Simulation summary

Crystal & Symmetry & Theory & Result & measured \\
\hline
bismuth neptunium oxide BiNpO$_{4}$ & P4/mmm, tetragonal & DFT-r2SCAN & magnetic moment on the neptunium atom 1.98 Bohr magnetons; magnetic moment on the oxygen atom -0.06 Bohr magnetons & - \\
ordered Hf$_{2.5}$Ti$_{0.5}$In & I4/mmm, tetragonal & DFT-r2SCAN & hafnium 5d density of states at the Fermi energy per eV per hafnium atom 0.85; titanium 3d density of states at the Fermi energy per eV per titanium atom 0.82; indium 5s density of states at the Fermi energy per eV per indium atom 0.045; indium 5p density of states at the Fermi energy per eV per indium atom 0.31 & - \\
sodium uranium bromide NaUBr$_{4}$ & C2/m, monoclinic & r²SCAN+rVV10 & m$_{h}$* (∥ b) 2.7 m_e & - \\
lanthanum indium oxide LaInO$_{3}$ & P2$_{1}$/m, monoclinic & DFT-r2SCAN & m$_{e}$* 0.49 m_e & - \\
C$_{10}$H$_{20}$O$_{2}$ & P2$_{1}$, monoclinic & r²SCAN+rVV10 & m$_{e}$* 2.20 m_e & - \\
IrPdZnIn intermetallic & Pmmm, orthorhombic & DFT-r2SCAN & elastic constant C$_{11}$ 205 GPa; elastic constant C$_{12}$ 159 GPa; elastic constant C$_{13}$ 171 GPa; elastic constant C$_{22}$ 252 GPa; elastic constant C$_{23}$ 112 GPa; elastic constant C$_{33}$ 266 GPa & - \\
niobium selenide Nb$_{2}$Se$_{3}$ & C2/m, monoclinic & DFT-r2SCAN & N(E$_{F}$) 0.37 per eV per atom & - \\
barium gold aluminum germanide Ba$_{2}$Au$_{6}$AlGe & Immm, orthorhombic & DFT-r2SCAN & Im ε$_{inter}$ at ħω = 3 eV 9.7; Im ε$_{inter}$ at ħω = 5 eV 5.1 & - \\
calcium silver silicide Ca$_{8}$Ag$_{2}$Si & Cm, monoclinic & DFT-r2SCAN & magnetization M 0.0 μB per atom & - \\
Ca$_{2}$F$_{2}$S & P-3m1, trigonal & DFT-HSE06 & calculated minimum direct band gap 4.78 eV; calculated band gap in the presence of spin-orbit coupling 4.73 eV & - \\
Br$_{3}$MoO & P2$_{1}$/c, monoclinic & r²SCAN+U+rVV10 & formation energy from the elements -1.0 eV/atom & Br3MoO (phase not stated): formation enthalpy -464 kJ/mol \\
Zr2CuSi4 & Cmcm & DFT-r2SCAN & ħω_p (intraband, unscreened) 3.36 eV; smallest principal value of unscreened ħω_p 2.11 eV; lowest bulk plasmon energy 18.38 eV; solar energy absorption of an opaque layer 45 %; daylight transmission at 10 nm thickness 20 %; width of the hyperbolic region 0.00 eV & - \\